Computed values

Calculations on orthorhombic LaNi2PtB in Imma, No. 74 with r²SCAN yield a B0 of 139 GPa.

Calculations on tetragonal MgNiO2 in P4/mmm, No. 123 with HSE yield a calculated band gap of 4.74 eV.

With r²SCAN+U+rVV10, we obtain for monoclinic PdCrCl6 in P2/c, No. 13 a calculated Eg (direct) of 0.74 eV.

With r²SCAN+D4, we obtain for WSeS in R3m a calculated ΔE (lowest direct gap − fundamental gap, free-standing 1L) of 0.00 eV, a depth of the highest occupied state below the vacuum level in an isolated layer of 5.64 eV, a vacuum level difference across the freestanding monolayer of 0.72 eV, a calculated bulk-to-monolayer band-gap widening of 0.70 eV and a net magnetic moment per unit area of a freestanding monolayer of 0 μB per nm².

With GGA-PBE, we obtain for cubic KBiS2 in Fd-3m, No. 227 a mass per unit volume of 4.70 g/cm3 and a cohesive energy of 3.17 eV atom⁻¹.

Calculations on Cd2InTaO6 in P21/c with HSE yield a V/N of 12.2 Å³/atom.

With GGA-PBE, we obtain for rhombohedral ScTa2B6 in R-3m, No. 166 a magnetization M of 0.00 Bohr magnetons per atom.

Calculations on monoclinic Mn4VO5 in C2/m, No. 12 with r²SCAN+U yield a largest atomic magnetic moment of 4.24 μ_B and a magnetic energy difference ΔE = E_other − EFM (lowest-energy other order) of -110 meV per magnetic atom.